Relaxed structures from a DFT study of Rh on Si's site in SiC (P63mc); 4H polytype, on the hexagonal site of Si

They can include metastable forms, forms that only their symmetry keeps from distorting, and reference structures, such as a clean host or a free molecule. Many lattices were held, and may come from another functional. Learned potentials proposed many of the starting structures, and made any amorphous part.

A supercell with the defect (80 C, 1 Rh and 79 Si atoms, charge -2, net moment 1 μB), relaxed in HSE06:
160
Lattice="-6.1558 10.6622 0 7.6948 -2.6655 -10.0772 -12.3116 -5.3311 0" pbc="T T T"
Si -6.149 -5.329 -10.075
Si -3.086 -5.333 -10.071
Si -0.011 -5.326 -10.069
Si -4.622 -2.67 -10.075
Si -1.537 -2.661 -10.063
Si 1.536 -2.662 -10.071
Si 4.621 -2.665 -10.075
Si -9.229 0.002 -10.075
Si -3.079 -0.013 -10.069
Si 0.003 -0.006 -10.071
Si -10.765 2.668 -10.071
Si -4.62 2.663 -10.075
Si -1.542 2.659 -10.075
Si 1.538 2.667 -10.076
Si -3.083 5.332 -10.075
Si 0.002 5.33 -10.076
C -3.103 -5.489 -8.253
C -4.758 -2.605 -8.265
C -6.162 -5.336 -8.19
C -7.722 -2.667 -8.187
C 1.569 -2.666 -8.184
C 4.626 -2.667 -8.185
C -1.384 -2.565 -8.244
C -9.233 0.001 -8.185
C -6.162 0.011 -8.187
C -3.077 0 -8.183
C 0.017 0.029 -8.183
C 3.078 0.002 -8.188
C -10.787 2.641 -8.183
C -7.686 2.657 -8.186
C -4.618 2.667 -8.185
C -1.545 2.664 -8.184
C 1.534 2.675 -8.186
C -6.157 5.335 -8.183
C -3.079 5.33 -8.183
C -0.006 5.322 -8.185
Si -4.615 -6.224 -7.562
Rh -3.061 -3.562 -7.556
Si -6.153 -3.549 -7.568
Si -0.007 -3.536 -7.557
Si -7.693 -0.892 -7.562
Si -4.619 -0.909 -7.565
Si -1.526 -0.893 -7.559
Si 1.537 -0.889 -7.56
Si 4.622 -0.886 -7.563
Si -9.234 1.782 -7.561
Si -6.16 1.775 -7.56
Si -3.083 1.768 -7.559
Si 0.002 1.785 -7.559
Si 3.069 1.78 -7.561
Si -4.628 4.446 -7.56
Si -1.545 4.437 -7.559
Si 1.54 4.446 -7.56
Si -7.715 4.455 -7.559
Si -3.07 7.111 -7.56
Si 0.001 7.098 -7.56
C -7.693 -6.219 -5.666
C -9.237 -3.553 -5.663
C -6.158 -3.553 -5.663
C -10.773 -0.887 -5.664
C -7.696 -0.89 -5.663
C -4.618 -0.895 -5.663
C -1.535 -0.888 -5.658
C 1.54 -0.887 -5.661
C -12.313 1.774 -5.662
C -9.235 1.776 -5.662
C -6.158 1.775 -5.661
C -3.082 1.774 -5.662
C -0.001 1.78 -5.661
C -10.774 4.439 -5.659
C -7.7 4.441 -5.659
C -4.623 4.442 -5.663
C -1.543 4.44 -5.663
C -6.151 7.113 -5.655
C -3.075 7.108 -5.662
C -3.066 -3.555 -5.464
Si -6.147 -5.326 -5.045
Si -7.688 -2.668 -5.042
Si -4.6 -2.677 -5.027
Si -1.547 -2.672 -5.022
Si -9.231 0.002 -5.04
Si -6.149 -0.006 -5.045
Si -3.077 -0.012 -5.045
Si -0.004 -0.003 -5.042
Si 3.081 0 -5.044
Si -10.771 2.671 -5.041
Si -7.696 2.672 -5.043
Si -4.62 2.664 -5.042
Si -1.543 2.662 -5.041
Si 1.539 2.667 -5.039
Si -9.233 5.346 -5.023
Si -6.167 5.338 -5.045
Si -3.084 5.331 -5.044
Si -0.001 5.331 -5.04
Si -4.62 7.997 -5.04
Si -1.537 8 -5.044
C -9.228 -5.331 -3.157
C -10.773 -2.666 -3.153
C -12.314 -0.001 -3.154
C -9.232 0 -3.153
C -6.154 -0.002 -3.154
C 0.002 0 -3.152
C -13.848 2.669 -3.158
C -7.695 2.666 -3.152
C -1.542 2.663 -3.153
C -3.083 5.329 -3.157
C -7.696 -2.664 -3.149
C -4.632 -2.658 -3.122
C -3.077 -0.002 -3.149
C -10.772 2.662 -3.149
C -4.618 2.665 -3.15
C -12.311 5.331 -3.148
C -9.235 5.309 -3.118
C -6.158 5.332 -3.149
C -7.674 8.008 -3.116
C -4.612 8 -3.147
Si -10.77 -4.448 -2.525
Si -7.692 -4.44 -2.519
Si -12.313 -1.779 -2.518
Si -9.233 -1.776 -2.513
Si -6.159 -1.774 -2.507
Si -3.075 -1.781 -2.515
Si -13.856 0.893 -2.528
Si -10.772 0.888 -2.515
Si -7.687 0.892 -2.524
Si -4.616 0.885 -2.52
Si -1.537 0.886 -2.519
Si -9.233 3.547 -2.505
Si -15.385 3.556 -2.519
Si -12.308 3.554 -2.519
Si -6.158 3.556 -2.52
Si -3.078 3.554 -2.52
Si -10.769 6.22 -2.515
Si -7.698 6.222 -2.516
Si -4.618 6.222 -2.521
Si -6.149 8.889 -2.505
C -13.864 0.897 -0.654
C -10.769 -4.455 -0.649
C -12.318 -1.78 -0.637
C -9.235 -1.777 -0.627
C -6.161 -1.773 -0.612
C -10.774 0.889 -0.631
C -7.68 0.896 -0.647
C -4.612 0.888 -0.623
C -1.535 0.887 -0.623
C -9.233 3.545 -0.611
C -15.385 3.556 -0.625
C -12.309 3.553 -0.622
C -6.153 3.557 -0.624
C -3.077 3.555 -0.625
C -13.849 6.222 -0.622
C -10.774 6.218 -0.615
C -7.696 6.217 -0.616
C -4.619 6.221 -0.624
C -9.233 8.885 -0.615
C -6.149 8.887 -0.612
Si -15.386 0.003 0
Si -13.851 2.659 -0.001
Si -4.615 2.666 -0.001
Si -15.393 5.334 0.001
